formula & space group & system & theory & remark & result \\
\hline
gaseous PhCF3 & - & name: trifluoromethylbenzene & binary-encounter-Bethe (BEB) theory on Hartree-Fock orbitals with an ωB97M-V threshold & - & peak total electron-impact ionisation cross-section 15.4 Å² \\
magnesium aluminate spinel & Fd$\bar{3}$m & C incorporated on the Al sublattice & HSE06 hybrid DFT & this method missed its lab check on levels & ZPL (h⁺ capture at q = 0) 4.31 eV; reorganization energy for hole capture by the q = 0 defect 2.35 eV; ⟨ħω⟩ (h⁺ capture, initial q = 0) 85 meV; lower limit on the Huang–Rhys factor for hole capture by a center of charge 0 27.5; classical hole capture barrier from the configuration coordinate diagram (initial charge 0) 0.41 eV; E$_{em}$ (radiative h⁺ capture, initial charge 0) 1.96 eV \\
the gas-phase reaction Ga(Me-amd) + H2O → Ga(OH) + HMe-amd & - & Me-amd: N,N'-dimethylacetamidinato & r2SCAN-D4//PBE0-D3(BJ) & not checked against measurements; the saddle lies below the separated products; the reactants first form a complex; the barrier from the reactants' complex may be much higher & enthalpy of activation, ΔH‡, at T = 298 K for a single step, with separated reactants as the zero of enthalpy -29.0 kJ mol⁻¹ \\
pristine RuAl (110) facet & - & surface Ru atom (bonded to H, 6 Al and 4 Ru; 0.1 Å above the adsorbate-free surface's top heavy atom) beside intact adsorbed SiH3(NEt2), at a coverage of 1.00/nm² & PBEsol ΔSCF on r2SCAN+rVV10 geometries & its lab check passed, but had no case like this; at best metastable, as a reacted form is lower & ΔE$_B$(Ru 3d5/2) relative to the substrate line -0.02 eV \\
bond scission of adsorbed CH$_2$C(C)CC(CH)CH$_2$ that gives CH$_2$C(C)CC(CH)CH* and H* on ruthenium (10$\bar{1}$5) & - & - & harmonic transition-state theory on r2SCAN+rVV10//rev-vdW-DF2 & the same calculation in rev-vdW-DF2 missed its lab check on barriers & log10(k$_1$/s⁻¹), forward step, T = 200 °C 3.0; log10(k$_1$/s⁻¹), forward step, T = 300 °C 4.7; log10(k$_1$/s⁻¹), forward step, T = 400 °C 6.0; 300 °C reverse rate constant per site at unit coverages, log10(k/s⁻¹) 7.4 \\
titanium-doped wurtzite ZnO (4.17% of the cation sites) with 4.17% compensating cation vacancies & - & σ = 0, single SQS configuration, Zn$_{44}$Ti$_2$O$_{48}$ & r2SCAN+rVV10 & - & average Born dynamical charge of Zn transverse to the c axis 2.08 e; mean Z*$_{33}$ of Zn (3 ∥ c) 2.13 e; average Born dynamical charge of Ti transverse to the c axis 3.57 e; mean Z*$_{33}$ of Ti (3 ∥ c) 3.82 e; average Born dynamical charge of O transverse to the c axis -2.05 e; mean Z*$_{33}$ of O (3 ∥ c) -2.11 e \\
SrTiO$_3$–SrZrO$_3$ perovskite superlattice with (111) orientation & - & repeat unit of 1 + 1 cation layers, cell fully relaxed in P21/c, pseudocubic a, b, c from shortest to longest, fixed-cell monodomain response at 0 K & DFT-LDA & the same calculation in r2SCAN+rVV10 missed its lab check; omits the quantum motion that keeps real SrTiO3 non-polar & directionally averaged static relative permittivity ε$_r$ 62.2; zero-frequency relative permittivity along the layer normal 57.4; ε$_s$ along a 60.9; b-axis static k value 62.9; static permittivity parallel to the c axis 62.9 \\
gas-phase dissociation BMe2(PH3) → BMe(PH3) + CH3 & - & - & CCSD(T)//ωB97X-D3(BJ) & not checked against measurements; a ground state's spin is unsure & bond dissociation energy at 0 K 3.91 eV \\
(111)-oriented TiN with O on every N site of the next growth layer and H attached to one of every three such O atoms & - & Si atom (in C7H18NSi, which has no bond to the surface; bonded to N and 3 C) of reacted trimethyl(pyrrolidino)silane (turned into C7H18NSi (with H from the slab, with no bond to the surface)), at a coverage of 1.08/nm² & PBEsol ΔSCF on r2SCAN+rVV10 geometries & its lab check passed, but had no case like this; an idealized termination; other products may be lower; the hole is probably overscreened in this small cell; a charge-transfer final state, so the main line may lie higher & Fermi-referenced Si 2p3/2 XPS binding energy calibrated to a single measured peak 102.79 eV \\
indium gallium oxide (amorphous, 2 In per 1 Ga) & - & O atom (bonded to 3 In and 1 Ga at 1.92 to 2.25 Å), no defects, quench #2 & r2SCAN with semicore states & such values missed their lab check; a learned potential made the glass & ¹⁷O quadrupole coupling C_Q (eQV_zz/h) -3.03 MHz \\
reaction Al(N(CH3)2)(CH3)* → Al(N(CH3)2)* + CH3* on Mo(111) & - & - & harmonic transition-state theory on optB88-vdW//rev-vdW-DF2 & the same calculation in rev-vdW-DF2 missed its lab check on barriers & log10(k$_1$/s⁻¹), forward step, T = 200 °C 10.1; log10(k$_1$/s⁻¹), forward step, T = 300 °C 10.8; log10(k$_1$/s⁻¹), forward step, T = 400 °C 11.3; 300 °C reverse rate constant per site at unit coverages, log10(k/s⁻¹) 10.0 \\
neutral Mg atom interacting with a neutral Ag atom in vacuum & - & pair potential normalized to the Coulomb repulsion of the bare nuclei, lowest electronic state obtained & scalar-relativistic r2SCAN & not checked against measurements & screening function Φ(R = 0.5 Å) 0.0669; screening function Φ(R = 0.6 Å) 0.0457; screening function Φ(R = 0.7 Å) 0.0322; screening function Φ(R = 0.8 Å) 0.0233; screening function Φ(R = 0.9 Å) 0.0170; screening function Φ(R = 1 Å) 0.0121 \\
solid Sn(C17H31N2)Cl (C17H31N2 has SMILES CCCCC(=NC1CCCCC1)[N-]C1CCCCC1) & - & molecular crystal, space group Cmc21, 2 formula units per primitive cell & rev-vdW-DF2 & - & ⟨Sn–Cl⟩ 2.570 Å; ⟨Sn–N⟩ 2.241 Å; closest approach of chlorine and carbon atoms in different molecules 3.42 Å; smallest intermolecular H–H separation 2.27 Å; closest approach of carbon and hydrogen atoms in different molecules 2.84 Å; closest approach of tin and chlorine atoms in different molecules 3.22 Å \\
(Sc, Ta) co-doped rutile TiO$_2$ with 2 Sc and 2 Ta on Ti sites in 8 formula units & - & lowest arrangement found, stress-free, space group Ima2, the ideal rutile cell's axes a ≤ b & GGA-PBEsol & not checked against measurements & lattice parameter a 4.672 Å; unit-cell edge length b 4.672 Å; c-axis lattice constant 3.046 Å; volume per f.u. 33.24 Å3; maximum deviation of the cell angles from 90° 0.8 ° \\
rhodium (Rh) & Fm$\bar{3}$m & P interstitial & r2SCAN + defect scattering theory & - & residual resistivity per atomic percent in the dilute limit 3.58 μΩ cm per at.% \\
reaction dmbd* → CH3C(CH)C(CH2)CH3* + H* on Ru/Si-terminated CsCl-type RuSi(110) & - & dmbd: 2,3-dimethylbutadiene & rev-vdW-DF2 & - & C-H bond length in the transition state (breaking bond) 1.78 Å; magnitude of the imaginary vibrational wavenumber at the saddle point, slab kept rigid 721 1/cm; net charge on the adsorbate at the saddle point (Bader partitioning) -1.04 e; ΔZPE‡ (forward) -0.18 eV \\
Ti substituting for Zr at the 180° domain wall on (010) in ferroelectric orthorhombic (Pca2_1) ZrO$_2$ & - & defect of charge 0 at (0, 0, 0) in paraelectric parent coordinates, one per 54 Å² of Pbca-like wall, tetragonal pattern inverted, polar layers unshifted, oxygen traversing the cation plane as the wall advances & PBEsol on r2SCAN+rVV10 geometries & not checked against measurements & energy barrier for the DW to step through the point defect, easy direction of motion 0.559 eV; activation energy for the domain wall to step through the defect (harder direction) 0.572 eV; overall energy barrier for the domain wall to pass the defect, easier direction 0.702 eV; overall energy barrier for the domain wall to pass the defect, harder direction 0.702 eV; energy barrier for moving the defect-free domain wall over the same wall area 0.650 eV \\
Lu-doped layered hexagonal GaN (16.7% of cation sites, layers held flat) & - & -3% biaxial strain relative to the wurtzite phase's (0001) plane, one Ga$_{40}$Lu$_8$N$_{48}$ SQS cell & GGA-PBEsol & not checked against measurements & ΔE relative to the wurtzite film 544.9 meV per formula unit \\
molybdenum disilicide (MoSi$_2$) & I4/mmm & (001) surface, outer planes as cut: Si/Mo/Si/Si at depths of 0.0/1.3/2.6/3.9 Å, axes: 3.2 × 3.2 × 7.9 Å & r2SCAN+rVV10//rev-vdW-DF2 & not checked against measurements & specific surface energy 2.72 J m-2 \\
Cu & Fm-3m & (001) top surface, current in that plane and perpendicular to [110], single crystal with fully diffuse surfaces & r2SCAN + a Boltzmann size-effect model & not checked against measurements & 295 K resistivity of a square nanowire, 5 nm × 5 nm cross-section 10.8 uOhm cm; 295 K resistivity of a square nanowire, 10 nm × 10 nm cross-section 6.51 uOhm cm; 295 K resistivity of a square nanowire, 20 nm × 20 nm cross-section 4.23 uOhm cm \\
IGZO (InGaZnO$_4$) & P2/m & F interstitial, ordered-cation model, N↑ − N↓ equivalent to 2 μB at q = +1 and 1 μB at q = 0, q = 0 not in its lowest-energy configuration but a metastable one & r2SCAN meta-GGA & the same atoms are lower as another defect; one charge would lose its carrier to a band; such values missed their lab check & reorganization energy in charge state 0, from the optimized geometry of charge state +1 0.41 eV \\
bulk CoO & Fm-3m & etch reaction CoO(s) + 2 Hacac(g) → Co(acac)2(g) + H2O(g) & rev-vdW-DF2//r2SCAN+rVV10 & only r2SCAN+rVV10 has a lab check's verdict; another spin state is close in energy & net reaction energy per atom removed 0.10 eV \\
hydroxylated (101) surface of α-cristobalite SiO$_2$, 4.9 OH nm⁻², all single silanols & - & reaction O-H* + Ru(EtCp)(dmpd) → O-Ru(dmpd)* + EtCpH (first ligand exchange; dmpd = 2,4-dimethylpentadienyl), 1.63 nm² supercell & r2SCAN+rVV10 & - & ZPE shift of the forward reaction barrier, from the adsorbed state -0.06 eV; ZPE contribution to the saddle-point energy relative to the separated reactants -0.05 eV; ΔZPE_ads before reaction 0.01 eV; difference in zero-point energy between the separated products and the separated reactants (products minus reactants) -0.04 eV \\
a-HfO$_2$ with a surface OH coverage of 6.7 per nm² & - & reaction SiMe3(NMe2) → SiMe3* + NMe2* (with further changes of bonds; SiMe3(NMe2) = (dimethylamino)trimethylsilane), at a gas pressure of 10 Pa, in a 1.19 nm² simulation cell & transition-state theory on optB88-vdW//r2SCAN+rVV10 & r2SCAN+rVV10 missed its lab check on sticking probabilities; one patch of a glass that a learned potential made; other bonds change too; the product can fall back, so it assumes a further step that takes 1 s; with estimated vibrations & log10 of the site-normalised net rate (s⁻¹) at 150 °C, parallel reactions not considered -8.5; log10 of the site-normalised net rate (s⁻¹) at 250 °C, parallel reactions not considered -7.5; log10 of the site-normalised net rate (s⁻¹) at 350 °C, parallel reactions not considered -6.9; log10 of the site-normalised net rate (s⁻¹) at 450 °C, parallel reactions not considered -7.2 \\